Calculated properties

| Compound | System | Theory | Remark | Result |
|---|---|---|---|---|
| amorphous InZnO_x (In/Zn = 1/2) | O atom (bonded to 4 Zn; 3.10 Å from the defect) at an O vacancy holding one H (charge +1; as H on metal; the missing O was bonded to 4 Zn; nearest metals Zn at 1.9 Å, Zn at 1.9 Å, Zn at 2.0 Å, Zn at 2.5 Å and Zn at 3.5 Å) | r²SCAN | such values missed their lab check; a learned potential made the glass; the sign means little, as η is near 1 | electric quadrupole coupling constant C_Q of the O-17 nucleus 2.01 MHz; quadrupole asymmetry parameter η 0.98 |
| amorphous GaZnO_x (Ga/Zn = 2/1) | O atom (bonded to 1 Ga and 2 Zn; 1.61 Å from the defect) at interstitial H (charge +1; as a hydroxyl; nearest metals Ga at 2.4 Å, Ga at 2.6 Å, Zn at 2.6 Å, Ga at 2.6 Å and Zn at 3.2 Å) | r²SCAN | such values missed their lab check; a learned potential made the glass | electric quadrupole coupling constant C_Q of the O-17 nucleus -3.45 MHz; quadrupole asymmetry parameter η 0.57 |
| amorphous In-Ga-Zn-O (In:Ga:Zn = 3:2:1) | O atom (bonded to 2 In and 1 Ga; 3.00 Å from the defect) at an O vacancy (charge +2; the missing O was bonded to 1 In, 1 Ga and 1 Zn; nearest metals Ga at 2.1 Å, Zn at 2.1 Å, In at 2.2 Å, Ga at 3.1 Å and Ga at 3.3 Å) | HSE06 on r2SCAN geometries | such values missed their lab check; a learned potential made the glass | electric quadrupole coupling constant C_Q of the O-17 nucleus 5.26 MHz |
| amorphous InGaO_x (In/Ga = 1/1) | O atom (neighbours Ga at 1.86 Å (which has 5 O), In at 2.07 Å (4 O), In at 2.16 Å (5 O); 2.78 Å from the defect) at an O vacancy (charge 0; the missing O was bonded to 3 In and 1 Ga; nearest metals Ga at 1.6 Å, In at 2.1 Å, In at 2.3 Å, In at 2.6 Å and In at 3.2 Å) | HSE06 on r2SCAN geometries | such values missed their lab check; a learned potential made the glass | electric quadrupole coupling constant C_Q of the O-17 nucleus 5.25 MHz; quadrupole asymmetry parameter η 0.86 |
| amorphous In-Ga-Zn oxide (In:Ga:Zn = 2:1:3) | O atom (neighbours Zn at 1.99 Å (which has 4 O), In at 2.12 Å (4 O), In at 2.19 Å (6 O), In at 2.29 Å (5 O); 2.43 Å from the defect) at an O vacancy holding one H (charge +1; as H on metal; the missing O was bonded to 4 In; nearest metals In at 2.1 Å, In at 2.2 Å, In at 2.4 Å, In at 2.7 Å and Zn at 3.0 Å) | r²SCAN | such values missed their lab check; a learned potential made the glass; the sign means little, as η is near 1 | electric quadrupole coupling constant C_Q of the O-17 nucleus -2.04 MHz; quadrupole asymmetry parameter η 0.98 |
| amorphous In-Ga-Zn-O (In:Ga:Zn = 1:4:1) | O atom (bonded to 3 Ga; 3.92 Å from the defect) at interstitial H (charge +1; as a hydroxyl; nearest metals Ga at 2.4 Å, Zn at 2.5 Å, Ga at 3.1 Å, Ga at 3.2 Å and Ga at 3.3 Å) | r²SCAN | such values missed their lab check; a learned potential made the glass; includes a lasting rearrangement of the glass | electric quadrupole coupling constant C_Q of the O-17 nucleus 6.23 MHz; quadrupole asymmetry parameter η 0.17 |
| amorphous In-Ga oxide (In:Ga = 1:2) | O atom (bonded to 1 In and 2 Ga; 2.91 Å from the defect) at an O vacancy (charge +2; the missing O was bonded to 3 Ga; nearest metals Ga at 1.9 Å, Ga at 2.2 Å, Ga at 2.6 Å, In at 2.8 Å and Ga at 3.1 Å) | LAK on r2SCAN geometries | such values missed their lab check; a learned potential made the glass; includes a lasting rearrangement of the glass; the sign means little, as η is near 1 | electric quadrupole coupling constant C_Q of the O-17 nucleus -3.81 MHz |
| amorphous In-Ga-Zn-O (In:Ga:Zn = 3:1:1) | O atom (bonded to 3 In and 1 Ga at 2.03 to 2.26 Å), defect-free quenched configuration #6 | r²SCAN | such values missed their lab check; a learned potential made the glass | electric quadrupole coupling constant C_Q of the O-17 nucleus -1.28 MHz; quadrupole asymmetry parameter η 0.85 |
| amorphous In-Ga oxide (In:Ga = 2:1) | O atom (bonded to 3 In and 1 Ga; 3.25 Å from the defect) at interstitial H (charge -1; as a hydroxyl; nearest metals In at 2.6 Å, In at 2.8 Å, In at 2.8 Å, In at 2.8 Å and Ga at 2.8 Å) | r²SCAN | such values missed their lab check; a learned potential made the glass; metals trap two of the electrons, and in HSE06 such forms are almost never as stable as charge +1; includes a lasting rearrangement of the glass | electric quadrupole coupling constant C_Q of the O-17 nucleus -1.99 MHz; quadrupole asymmetry parameter η 0.36 |
| amorphous InGaZnO4 (cooled at 3 K/ps) | O atom (neighbours Zn at 1.88 Å (which has 4 O), Zn at 1.93 Å (4 O), Zn at 2.11 Å (4 O), In at 2.13 Å (3 O); 2.5 Å from the defect) at an O vacancy (charge 0; the missing O was bonded to 2 In and 2 Zn; nearest metals In at 1.9 Å, In at 1.9 Å, Zn at 2.2 Å, Zn at 2.3 Å and Ga at 3.4 Å) | HSE06 on r2SCAN geometries | such values missed their lab check; a learned potential made the glass; the sign means little, as η is near 1 | electric quadrupole coupling constant C_Q of the O-17 nucleus 3.48 MHz; quadrupole asymmetry parameter η 0.98 |
| amorphous GaZnO_x (Ga/Zn = 1/1) | O atom (bonded to 1 Ga and 3 Zn at 1.87 to 2.03 Å), defect-free quenched configuration #5 | r²SCAN | such values missed their lab check; a learned potential made the glass | electric quadrupole coupling constant C_Q of the O-17 nucleus -1.15 MHz; quadrupole asymmetry parameter η 0.89 |
| amorphous GaZnO_x (Ga/Zn = 1/2) | O atom (bonded to 1 Ga and 2 Zn; to 1 Ga and 3 Zn without the defect; 3.58 Å from the defect) at an O vacancy holding one H (charge -1; as H on metal; the missing O was bonded to 3 Ga; nearest metals Ga at 1.5 Å, Ga at 1.9 Å, Ga at 2.0 Å, Zn at 2.5 Å and Zn at 3.4 Å) | LAK on r2SCAN geometries | such values missed their lab check; a learned potential made the glass; it may ionize in a larger cell; metals trap two of the electrons, and in HSE06 such forms are almost never as stable as charge +1 | electric quadrupole coupling constant C_Q of the O-17 nucleus 3.84 MHz |
| amorphous In-Ga-Zn-O (In:Ga:Zn = 2:1:2) | O atom (bonded to 2 Ga and 1 Zn; 2.60 Å from the defect) at interstitial H (charge -1; as H on metal; nearest metals Ga at 1.7 Å, In at 1.8 Å, Zn at 3.0 Å, In at 3.0 Å and Zn at 3.1 Å) | r²SCAN | such values missed their lab check; a learned potential made the glass; usually not the lowest form at this charge; includes a lasting rearrangement of the glass | electric quadrupole coupling constant C_Q of the O-17 nucleus 4.34 MHz; quadrupole asymmetry parameter η 0.72 |
| amorphous InGaO_x (In/Ga = 3/1) | O atom (bonded to 4 In at 2.17 to 2.24 Å), defect-free quenched configuration #5 | r²SCAN | such values missed their lab check; a learned potential made the glass | electric quadrupole coupling constant C_Q of the O-17 nucleus 2.07 MHz; quadrupole asymmetry parameter η 0.63 |
| amorphous In-Zn oxide (In:Zn = 5:1) | O atom (bonded to 2 In and 1 Zn at 1.93 to 2.14 Å), defect-free, quenched sample 3 | r²SCAN | such values missed their lab check; a learned potential made the glass | electric quadrupole coupling constant C_Q of the O-17 nucleus 4.54 MHz; quadrupole asymmetry parameter η 0.81 |
| amorphous In-Ga-Zn-O (In:Ga:Zn = 10:1:1) | O atom (bonded to 4 In; 3.90 Å from the defect) at an O vacancy with one H 3.6 Å away (charge -1; as H on metal; the missing O was bonded to 3 In and 1 Zn; the metals nearest to the vacant site are In at 1.7 Å, In at 2.0 Å, In at 2.3 Å, In at 3.5 Å and In at 3.9 Å) | r²SCAN | such values missed their lab check; a learned potential made the glass; it may ionize in a larger cell; metals trap two of the electrons, and in HSE06 such forms are almost never as stable as charge +1 | electric quadrupole coupling constant C_Q of the O-17 nucleus 1.62 MHz; quadrupole asymmetry parameter η 0.83 |
| amorphous In-Ga-Zn oxide (In:Ga:Zn = 1:1:2) | O atom (bonded to 1 In, 1 Ga and 2 Zn at 1.79 to 2.39 Å), defect-free, quenched sample 7 | r²SCAN | such values missed their lab check; a learned potential made the glass | electric quadrupole coupling constant C_Q of the O-17 nucleus 3.14 MHz; quadrupole asymmetry parameter η 0.64 |
| amorphous In-Ga-Zn-O (In:Ga:Zn = 1:3:2) | O atom (bonded to 1 In and 2 Zn; to 1 In, 1 Ga and 1 Zn without the defect; 2.55 Å from the defect) at an O vacancy (charge +2; the missing O was bonded to 1 In, 1 Ga and 2 Zn; nearest metals Ga at 2.0 Å, Zn at 2.1 Å, Zn at 2.5 Å, In at 2.7 Å and Ga at 3.5 Å) | r²SCAN | such values missed their lab check; a learned potential made the glass; includes a lasting rearrangement of the glass; the sign means little, as η is near 1 | electric quadrupole coupling constant C_Q of the O-17 nucleus 0.96 MHz; quadrupole asymmetry parameter η 0.99 |
| amorphous GaZnO_x (Ga/Zn = 1/5) | O atom (bonded to 1 Ga and 3 Zn; 2.63 Å from the defect) at an O vacancy holding one H (charge -1; as H on metal; the missing O was bonded to 5 Zn; nearest metals Zn at 2.0 Å, Zn at 2.0 Å, Zn at 2.2 Å, Zn at 2.4 Å and Zn at 2.5 Å) | LAK on r2SCAN geometries | such values missed their lab check; a learned potential made the glass; it may ionize in a larger cell; metals trap two of the electrons, and in HSE06 such forms are almost never as stable as charge +1 | electric quadrupole coupling constant C_Q of the O-17 nucleus -2.92 MHz |
| amorphous InZnO_x (In/Zn = 2/1) | O atom (bonded to 3 In and 1 Zn at 1.97 to 2.23 Å), defect-free quenched configuration #3 | r²SCAN | such values missed their lab check; a learned potential made the glass; the sign means little, as η is near 1 | electric quadrupole coupling constant C_Q of the O-17 nucleus 2.22 MHz; quadrupole asymmetry parameter η 0.90 |
| amorphous In-Ga oxide (In:Ga = 1:5) | O atom (bonded to 4 Ga at 1.95 to 2.11 Å), defect-free, quenched sample 5 | HSE06 on r2SCAN geometries | such values missed their lab check; a learned potential made the glass | electric quadrupole coupling constant C_Q of the O-17 nucleus 2.94 MHz |
| amorphous GaZnO_x (Ga/Zn = 5/1) | O atom (bonded to 3 Ga; 2.86 Å from the defect) at interstitial H (charge -1; as H on metal; nearest metals Ga at 1.5 Å, Zn at 2.2 Å, Ga at 2.7 Å, Ga at 3.0 Å and Ga at 3.3 Å) | HSE06 on r2SCAN geometries | such values missed their lab check; a learned potential made the glass; usually not the lowest form at this charge; includes a lasting rearrangement of the glass | electric quadrupole coupling constant C_Q of the O-17 nucleus 6.68 MHz |
| amorphous In-Ga-Zn oxide (In:Ga:Zn = 2:3:1) | O atom (bonded to 3 In and 1 Ga; 3.38 Å from the defect) at interstitial H (charge -1; as a hydroxyl; nearest metals Ga at 2.5 Å, In at 2.7 Å, In at 2.8 Å, In at 3.0 Å and Ga at 3.0 Å) | HSE06 on r2SCAN geometries | such values missed their lab check; a learned potential made the glass; it may ionize in a larger cell; metals trap two of the electrons, and in HSE06 such forms are almost never as stable as charge +1 | electric quadrupole coupling constant C_Q of the O-17 nucleus -3.54 MHz |
| amorphous Ga2O3 | O atom (bonded to 3 Ga; 3.63 Å from the defect) (the lower in coupling of 2 such) at an O vacancy (charge +2; the missing O was bonded to 3 Ga; nearest metals Ga at 1.7 Å, Ga at 2.1 Å, Ga at 2.8 Å, Ga at 3.1 Å and Ga at 3.6 Å) | r²SCAN | such values missed their lab check; a learned potential made the glass; includes a lasting rearrangement of the glass | electric quadrupole coupling constant C_Q of the O-17 nucleus 5.48 MHz; quadrupole asymmetry parameter η 0.17 |
| amorphous In-Ga-Zn-O (In:Ga:Zn = 4:1:1) | O atom (bonded to 2 In, 1 Ga and 1 Zn at 1.84 to 2.30 Å), defect-free quenched configuration #6 | r²SCAN | such values missed their lab check; a learned potential made the glass | electric quadrupole coupling constant C_Q of the O-17 nucleus -2.80 MHz; quadrupole asymmetry parameter η 0.12 |
| amorphous In-Ga-Zn oxide (In:Ga:Zn = 2:1:1) | O atom (bonded to 3 In and 1 Ga; 2.92 Å from the defect) at two interstitial H from a split H2 (charge 0; as one H on metal and a hydroxyl; the metals nearest to either H are In at 1.7 Å, Zn at 2.5 Å, Ga at 2.6 Å, In at 2.6 Å and Ga at 3.0 Å) | HSE06 on r2SCAN geometries | such values missed their lab check; a learned potential made the glass; the structure isn't a minimum in HSE06 | electric quadrupole coupling constant C_Q of the O-17 nucleus 1.41 MHz |
| amorphous InZnO_x (In/Zn = 1/1) | O atom (bonded to 1 In and 3 Zn; 3.17 Å from the defect) at an O vacancy (charge +2; the missing O was bonded to 1 In and 2 Zn; nearest metals Zn at 2.0 Å, Zn at 2.1 Å, In at 2.2 Å, Zn at 3.4 Å and Zn at 3.6 Å) | r²SCAN | such values missed their lab check; a learned potential made the glass | electric quadrupole coupling constant C_Q of the O-17 nucleus -1.27 MHz; quadrupole asymmetry parameter η 0.29 |
| amorphous In-Ga-Zn-O (In:Ga:Zn = 3:1:2) | O atom (bonded to 1 In, 2 Ga and 2 Zn; to 1 In, 2 Ga and 1 Zn without the defect; 3.44 Å from the defect) at an O vacancy with one H 3.3 Å away (charge -1; as H on metal; the missing O was bonded to 3 In and 1 Zn; the metals nearest to the vacant site are In at 1.7 Å, In at 2.1 Å, In at 2.5 Å, In at 2.7 Å and Zn at 3.7 Å) | r²SCAN | such values missed their lab check; a learned potential made the glass; it may ionize in a larger cell; metals trap two of the electrons, and in HSE06 such forms are almost never as stable as charge +1 | electric quadrupole coupling constant C_Q of the O-17 nucleus 3.22 MHz; quadrupole asymmetry parameter η 0.41 |